compound, symmetry, system, functional, remark, result
reaction [ReO2(O2)(OH)(H2O)] + H2O2 ⇌ [ReO3(HO2)(H2O2)(H2O)] in aqueous solution, -, "ligand, in any protonation state: peroxide", LC-ωPBE-D3(BJ)/SMD//B3LYP-D4 with no outer waters, "not checked against measurements, and ωB97M-V/SMD's mean absolute error on binding constants is 8.1 log units", log10 of the equilibrium constant at 25 °C -4.3
clean Ru(0001) surface, -, "reaction [C4H9S]* + MoCl5 → Cl* + [C4H9S]MoCl4 at a full inhibitor layer of butanethiol (bound by BuSH → C4H9S* + ½ H2; 5.7 per nm²), less one molecule per cell,, surface cell area 1.57 nm²", optB88-vdW//r2SCAN+rVV10, not checked against measurements; the separated products may be too high, reaction energy (from the separated reactants to the separated products) 0.84 eV
asymmetric Σ3 [1-10] tilt boundary of a (77-2)/(1 1 10) bicrystal of bcc Nb, -, -, r2SCAN + Landauer transport, this method missed its lab check; may not be converged, specific resistance 0.543 fΩ m²; mean electron reflection probability (incident from the (77-2) grain) 49.8 %; mean electron reflection probability (incident from the (1 1 10) grain) 51.8 %; Landauer conductance per area 0.9347 ×10¹⁵ S/m²
the gas-phase reaction SiH2(NH3) → SiH2 + NH3, -, -, PBE0-D3(BJ), -, Si-N distance to the leaving ligand in the reactant 2.035 Å; total Wiberg-Mayer bond order to the leaving ligand 0.56; relaxed force constant of the bond that breaks 114 N/m; Bader charge on the leaving ligand in the reactant 0.05 e; electronic dissociation energy to unrelaxed fragments 137 kJ/mol
two-layer SnSe2 with antiparallel alignment and atomic planes ordered AbC AcB from bottom to top, -, "at 2 GPa vertical pressure, sites listed from the bottom up, capitals for anions", optB86b-vdW, not checked against measurements, electrostatic potential step (vacuum above minus below) 43.8 mV; interlayer shear mode of rigid layers 25.3 cm-1; interlayer breathing mode of rigid layers 39.2 cm-1; mean electrostatic potential at the upper layer's atoms minus the lower's 50.0 mV
homogeneous gas reaction in which HfCl4 and SiH(CH3)3 swap ligands to yield HfHCl3 and SiCl(CH3)3, -, -, transition-state theory with Eckart tunneling on CCSD(T)//ωB97X-D3(BJ), "not checked against measurements; its basis overbinds saddles with such heavy atoms, so the barrier is probably too low", "log10 of the rate constant in cm³ molecule⁻¹ s⁻¹ (100 °C, high-pressure limit) -28.6; log10 of the rate constant in cm³ molecule⁻¹ s⁻¹ (200 °C, high-pressure limit) -25.7; log10 of the rate constant in cm³ molecule⁻¹ s⁻¹ (300 °C, high-pressure limit) -23.7; log10 of the rate constant in cm³ molecule⁻¹ s⁻¹ (400 °C, high-pressure limit) -22.4"
a single Ru adatom on Mo(110) with Cu in a quarter of its top layer, -, -, transition-state theory on RPBE with r2SCAN+rVV10's prefactor, "not checked against measurements; the added element's arrangement is assumed; the prefactor is assumed, and may be tenfold off", rate per path of exchange with a surface atom (25 °C) 0.00018 s⁻¹; rate per path of exchange with a surface atom (100 °C) 0.29 s⁻¹; rate per path of exchange with a surface atom (250 °C) 1300 s⁻¹; rate per path of exchange with a surface atom (400 °C) 140000 s⁻¹
amorphous Si3N4 with surface densities of 4.3 NH2 and 4.3 NH per nm², -, "reaction N-H* + MoCl5 → N-MoCl4* + HCl at a full inhibitor layer of acetic acid (bound by AcOH + NH2* → C2H3O2* + NH3; 4.3 per nm²), less one molecule per cell,, 10 Pa gas pressure, 1.16 nm² cell", transition-state theory on optB88-vdW//r2SCAN+rVV10, "not checked against measurements; a higher saddle may lie on the way; from a constrained structure, not a true saddle; its edge-sharing tetrahedra may be unusually reactive; one patch of a glass that a learned potential made; the by-product is still bonded; the slab has a lower form; with estimated vibrations", "log10 of the net rate per site in s⁻¹, ignoring competing reactions (250 °C) 4.1; log10 of the net rate per site in s⁻¹, ignoring competing reactions (400 °C) 3.9; log10 of the net rate per site in s⁻¹, ignoring competing reactions (550 °C) 3.1"
"EtOH adsorbed on 4H-SiC(0001), with one OH on each top Si atom", -, "coverage 1.02 per nm², intact", r2SCAN+rVV10, an idealized termination, deformation energy of the surface 0.25 eV; deformation energy of the adsorbate 0.02 eV; interaction energy of the deformed adsorbate and surface -0.84 eV; nonlocal dispersion term of the adsorption energy -0.20 eV
wurtzite-type AlN with scandium substituted on 16.7% of the cation sites, -, "(0001) film, equibiaxial strain +3%, one SQS realization (Al40Sc8N48), single polarization domain", r²SCAN, not checked against measurements, "piezoelectric constant d33,f of a clamped film (along its normal) 13.36 pm/V"
C, Fd-3m, Ga on C's site, HSE, -, "distance from the Ga atom to its nearest neighbour, C (charge +1) 1.77 Å; displacement of the Ga atom from the lattice site (charge +1) 0.04 Å; distance from the Ga atom to its nearest neighbour, C (charge 0) 1.76 Å; displacement of the Ga atom from the lattice site (charge 0) 0.04 Å"
amorphous InGaZnO4, -, "Ga atom (bonded to 4 O; 3.44 Å from the defect) at an O vacancy holding two H (charge +2; as one H on metal and a hydroxyl; the missing O was bonded to 1 In, 1 Ga and 1 Zn; nearest metals Ga at 1.8 Å, In at 2.4 Å, Zn at 2.5 Å, Zn at 3.0 Å and Ga at 3.6 Å)", HSE06 on r2SCAN geometries, such values missed their lab check; a learned potential made the glass, quadrupole coupling C_Q of ⁷¹Ga -14.4 MHz
N on O's site near the interface of amorphous Al2O3 on amorphous InGaZnO4, -, 2.7 Å into the amorphous InGaZnO4 from interface 2, TASK, one site in one model; shallow levels aren't counted; includes a wider rearrangement of the stack, stable charge with the Fermi level at the VBM of amorphous InGaZnO4 3 e; stable charge with the Fermi level at the CBM of amorphous InGaZnO4 -1 e
the gas-phase dissociation Se(vinyl)2⁺ → Se(vinyl) + C2H3⁺, -, -, ωB97M-V//ωB97X-D3(BJ), not checked against measurements, dissociation energy at 0 K 3.57 eV
antipolar orthorhombic Pbca HfO2, -, "film constrained in plane to the (101) net of the polar phase, biaxially strained by +2%, in its own energetically favored orientation", r2SCAN+rVV10, -, effective coordination number of Hf 6.8; mean bond length of Hf 2.149 Å; effective coordination number of O 3.5; mean bond length of O 2.148 Å
EtNH2 adsorbed on bare Ir(111), -, "coverage 0.98 per nm², intact", rev-vdW-DF2, the same calculation in r2SCAN+rVV10 missed its lab check, adsorption energy (negative if bound) -1.53 eV